{"formula": "amorphous SiO2 with 4.1 OH per nm²", "case": "Sn atom (in C2H6NSn; bonded to N, and to 3 O of the surface) of the adsorbed product of the step O-H* + (O)2Sn(NMe2)2* → (O)3Sn(NMe2)* + HNMe2 (earlier: Sn(NMe2)4 binds at O-H and loses NMe2 as HNMe2, then the grafted group loses NMe2 as HNMe2 to another O-H), coverage 0.69 per nm²", "xc": "HSE06 ΔSCF on r2SCAN+rVV10 geometries", "remark": "its lab check passed, but had no case like this; one small patch, and a learned potential made the glass; the surface is metastable, as it has a lower form; its calibration, in a metal, may not carry over; the product may have lower forms", "core-level Sn 3d5/2 binding energy (from the vacuum level of the adsorbate-free surface, calibrated to one measured line) [eV]": 493.57}